Computed values

formula	symmetry	case	functional	remark	result
Mg2HgZn2Te5	Cm, No. 8	substitutional silver on the magnesium site (Ag_{Mg}) (site 2 of 2), on 1 of 6 sublattice sites	DFT (LDA)	doubtful	total magnetization of the cell 0.036 μB; largest local magnetic moment (spin contribution) 0.003 μB
Zn2Mn3O8	P63mc	neutral Zn interstitial, 26-atom cell	DFT-PBE	-	total magnetization of the cell 16 μB; largest local magnetic moment (spin contribution) 2.433 μB
Ga5P3As2	Cm, No. 8	neutral missing arsenic atom (v_{As}) (site 1 of 2), cell size N_atoms = 30	PBEsol+D3(BJ)	doubtful	total magnetization of the cell 0.000 μB; largest local magnetic moment (spin contribution) 0.000 μB
Ge3Si3N8	C2, No. 5	substitutional gallium on the silicon site (Ga_{Si}) (site 1 of 2), on 1 of 6 sublattice sites	DFT-PBEsol	-	total magnetization of the cell 0.999 μB; largest local magnetic moment (spin contribution) 0.072 μB
half-Heusler YNiBi	F-43m, No. 216	neutral interstitial boron atom (B_{i}), cell size N_atoms = 24	DFT-PBE	doubtful	total magnetization of the cell 0.430 μB; largest local magnetic moment (spin contribution) 0.128 μB
YAl3O6	R3, No. 146	neutral missing aluminum atom (v_{Al}) (site 2 of 3), cell size N_atoms = 40	DFT-PBEsol	-	total magnetization of the cell 3 μB; largest local magnetic moment (spin contribution) 0.229 μB
gallium phosphate (GaPO4)	I-4, No. 82	neutral missing phosphorus atom (v_{P}), cell size N_atoms = 30	DFT-PBEsol	-	total magnetization of the cell 1 μB; largest local magnetic moment (spin contribution) 0.202 μB
In4Ga4S3Se5	Pm	neutral In vacancy (next to 1 Ga and 3 Se), 32-atom cell	DFT (LDA)	doubtful	total magnetization of the cell 0.379 μB; largest local magnetic moment (spin contribution) 0.059 μB
CuPt-ordered InAlP2	R3m, No. 160	substitutional germanium on the phosphorus site (Ge_{P}) (next to 1 Al and 3 In), 25% germanium-substituted, -2.4% equibiaxial strain in (0001) ∥ cubic {111}	DFT-HSE06	doubtful	total magnetization of the cell 0.000 μB; largest local magnetic moment (spin contribution) 0.000 μB
Zn3InGaO6	R3m, No. 160	substitutional cadmium on the indium site (Cd_{In}), on 1 of 4 sublattice sites	DFT-r2SCAN	doubtful: the moment doesn't fit the electron count, so bands are partly filled on this k-mesh	total magnetization of the cell 0.888 μB; largest local magnetic moment (spin contribution) 0.115 μB
4H-zinc sulfide	-	substitutional arsenic on the sulfur site (As_{S}) (site 1 of 2), on 1 of 16 sublattice sites	rSCAN	doubtful: the moment doesn't fit the electron count, so bands are partly filled on this k-mesh	total magnetization of the cell 0.777 μB; largest local magnetic moment (spin contribution) 0.178 μB
rhombohedral bismuth ferrite	-	neutral missing iron atom (v_{Fe}), cell size N_atoms = 30	DFT-r2SCAN	doubtful	total magnetization of the cell 2 μB
rubidium fluorosulfite (RbSO2F)	P21/m, No. 11	substitutional hydrogen on the oxygen site (H_{O}), 12.5% H-doped	optB88-vdW	-	total magnetization of the cell 1 μB; largest local magnetic moment (spin contribution) 0.346 μB
SiGe5N8	Cc, No. 9	substitutional carbon on the nitrogen site (C_{N}) (site 6 of 8), on 1 of 16 sublattice sites	DFT-r2SCAN	-	total magnetization of the cell 1 μB; largest local magnetic moment (spin contribution) 0.474 μB
cubic lithium bismuthide	Fm-3m, No. 225	substitutional tellurium on the bismuth site (Te_{Bi}), on 1 of 8 sublattice sites	DFT-PBEsol	doubtful: the moment doesn't fit the electron count, so bands are partly filled on this k-mesh	total magnetization of the cell 0.778 μB; largest local magnetic moment (spin contribution) 0.032 μB
CaCl2-type germanium dioxide	-	substitutional nitrogen on the oxygen site (N_{O}), -1% (100) epitaxial strain, dopant fraction 1/16	SCAN	-	total magnetization of the cell 1 μB; largest local magnetic moment (spin contribution) 0.634 μB
MnSe	P-3m1	neutral Mn vacancy, 36-atom cell	revTPSS	doubtful: the moment doesn't fit the electron count, so bands are partly filled on this k-mesh	total magnetization of the cell 4.432 μB; largest local magnetic moment (spin contribution) 3.960 μB
1T-hafnium disulfide	P-3m1, No. 164	substitutional lutetium on the hafnium site (Lu_{Hf}), +3% (0001) epitaxial strain, dopant fraction 1/9	DFT-HSE06	doubtful	total magnetization of the cell 1 μB
CaAgAs	P31m, No. 157	neutral missing arsenic atom (v_{As}) (next to 6 Ag and 3 Ca), cell size N_atoms = 27	DFT-PBE	doubtful	total magnetization of the cell 0.000 μB; largest local magnetic moment (spin contribution) 0.000 μB
AlGaZnO4	Imma, No. 74	substitutional gold on the zinc site (Au_{Zn}), on 1 of 4 sublattice sites	PBE+D4	-	total magnetization of the cell 1 μB; largest local magnetic moment (spin contribution) 0.500 μB
GaAl3PAs3	Pm, No. 6	neutral aluminum-on-phosphorus antisite (Al_{P}), cell size N_atoms = 32	DFT-r2SCAN	-	total magnetization of the cell 2 μB; largest local magnetic moment (spin contribution) 0.199 μB
MnO	R-3m	neutral Mn vacancy, under +4.5% of biaxial strain in the (0001) plane, 32-atom cell	DFT-r2SCAN	-	total magnetization of the cell 3 μB; largest local magnetic moment (spin contribution) 4.125 μB
tetragonal YOCl	P4/nmm	neutral Cl vacancy, 24-atom cell	DFT-PBE	doubtful	total magnetization of the cell 1 μB
SnSi5C6	P3m1, No. 156	neutral interstitial lithium atom (Li_{i}), cell size N_atoms = 48	DFT-PBEsol	doubtful	total magnetization of the cell 0.105 μB; largest local magnetic moment (spin contribution) 0.002 μB